First-principles data

- Ga2B2PSb3 (space group R3m, #160): DFT-PBE density of states N(E) averaged over approximately EF ± 0.2 eV 0.077 states/eV per atom
- WReS3Te (space group P3m1): DFT (LDA) density of states N(E) averaged over approximately EF ± 0.2 eV 0.469 states/eV per atom, highest spin moment of any atom 0.001 μ_B
- TaP (space group P-6m2, #187), -0.75% equibiaxial strain in (11-20): LDA (VWN) density of states N(E) averaged over approximately EF ± 0.2 eV 0.161 states/eV per atom, mean Fermi speed 4.109 10⁵ m/s
- ordered NiZnP0.5As0.5 (space group P4mm, #99): DFT-r2SCAN density of states N(E) averaged over approximately EF ± 0.2 eV 0.413 states/eV per atom
- B33 NiZr, -1.6% equibiaxial strain in (001): DFT-r2SCAN density of states N(E) averaged over approximately EF ± 0.2 eV 0.568 states/eV per atom, mean Fermi speed 3.407 10⁵ m/s, ΔE vs. the undeformed cell 4.899 meV atom⁻¹, ⟨σ∥⟩ (tension positive) -2.830 GPa
- GeSiCSn (space group Pmm2, #25): AM05 density of states N(E) averaged over approximately EF ± 0.2 eV 0.297 states/eV per atom, mean Fermi speed 8.048 10⁵ m/s
- ReNbSe3Te (space group P3m1, #156): r2SCAN+rVV10 density of states N(E) averaged over approximately EF ± 0.2 eV 0.821 states/eV per atom
- ordered PtSe0.5Te1.5 (space group Pm, #6): r2SCAN+rVV10 density of states N(E) averaged over approximately EF ± 0.2 eV 0.307 states/eV per atom
- WMo3N4 (space group P-3m1), +4.5% biaxial strain in the (0001) plane: SCAN density of states N(E) averaged over approximately EF ± 0.2 eV 0.418 states/eV per atom
- ZrP2 (space group P6/mmm), on the lattice of YP2: DFT (LDA) density of states N(E) averaged over approximately EF ± 0.2 eV 0.559 states/eV per atom, mean Fermi speed 7.239 10⁵ m/s
- Ni2CoFe (space group R3m, #160): DFT-PBEsol density of states N(E) averaged over approximately EF ± 0.2 eV 1.203 states/eV per atom, spin polarisation in the vicinity of the Fermi level -73.85 %, highest spin moment of any atom 2.750 μ_B
- SnZnTe2 (space group R-3m), at 2 GPa: DFT-PBEsol density of states N(E) averaged over approximately EF ± 0.2 eV 0.323 states/eV per atom, mean Fermi speed 8.403 10⁵ m/s
- WPb2ZnO5 (space group P3m1, #156): DFT (LDA) density of states N(E) averaged over approximately EF ± 0.2 eV 0.467 states/eV per atom
- AgPtCoRu (space group Pmmm, #47), pressurized to 1.5 GPa: DFT-PBEsol density of states N(E) averaged over approximately EF ± 0.2 eV 1.490 states/eV per atom, mean Fermi speed 2.568 10⁵ m/s, spin polarisation in the vicinity of the Fermi level -25.05 %, highest spin moment of any atom 1.693 μ_B
- BiAgAu2 (space group P-6m2, #187), using the Au2AgSn cell parameters: DFT-PBEsol density of states N(E) averaged over approximately EF ± 0.2 eV 0.392 states/eV per atom
- ordered In0.75Al0.25Sb0.75As0.25 (space group Pmmm, #47), uniaxially strained by +1.6% along [100]: DFT-PBEsol density of states N(E) averaged over approximately EF ± 0.2 eV 0.553 states/eV per atom